First-principles data

MS-B86bl gives Y$_{2}$CrN (#166) (+3% biaxial strain in the (0001) plane) a density of states N(E) averaged over approximately E$_{F}$ ± 0.2 eV of 0.528 states/eV per atom, an average Fermi velocity of 2.970 10⁵ m/s, a DOS spin polarization near E$_{F}$ of 8.70 %, a largest on-site spin moment of 3.967 μB, an energy relative to the unstrained structure of 19.17 meV atom⁻¹ and a mean in-plane stress σ$_{∥}$ (positive = tensile) of 4.823 GPa.

DFT-PBEsol gives TaPd$_{2}$ (#71) (-2.25% uniaxial strain along [001]) (remark: without LO-TO splitting) a highest optical phonon frequency at Γ of 220 cm^-1.

DFT-PBEsol gives Cu3Au-type VIr$_{3}$ (at 3 GPa) a density of states N(E) averaged over approximately E$_{F}$ ± 0.2 eV of 0.548 states/eV per atom and an average Fermi velocity of 4.773 10⁵ m/s.

rVV10 gives SnP (#12) a lowest optical phonon frequency at Γ (imaginary shown as negative) of 51.07 cm^-1.

revTPSS gives Fr$_{2}$RbH$_{3}$ (#139) an electron band mass of 0.45 m0.

DFT-PBEsol predicts that Ba$_{2}$Rh (#164) has a lowest optical phonon frequency at Γ (imaginary shown as negative) of 47.10 cm^-1, a phonon-induced electrical resistivity parallel to the basal plane at 300 K of 35.22 μΩ-cm, a phonon-limited resistivity along the c axis at 300 K of 37.75 μΩ-cm, an EPC constant λ of 0.299 and an electron mean free path at 300 K of 6.830 nm.

PET-OMat-S (machine-learned potential) gives HfPtNiZn (#216) (+1% biaxial strain in the (111) plane) a cell volume per atom of 15.5 A^3/atom.

PET-OMat-S (machine-learned potential) gives Zr$_{4}$S$_{7}$Te (#160) a lowest optical phonon frequency at Γ (imaginary shown as negative) of 56.47 cm^-1.